First-principles data

We ran r²SCAN+rVV10 on a 5-layer stack of BN in Ab Ba Cb Bc Cb stacking (stacking listed bottom to top, anions in uppercase) (remark: not checked against measurements) and found that its conduction band minimum relative to the vacuum above (at M) is -1.300 eV, its share of the conduction band minimum on layer 1 from the bottom is 22 %, its share of the conduction band minimum on layer 2 from the bottom is 40 %, its share of the conduction band minimum on layer 3 from the bottom is 26 %, its share of the conduction band minimum on layer 4 from the bottom is 10 % and its share of the conduction band minimum on layer 5 from the bottom is 2 %.